Calculated properties

## In6MoO12 in R-3
HSE06 results
magnetization M: 0.0 Bohr magnetons per atom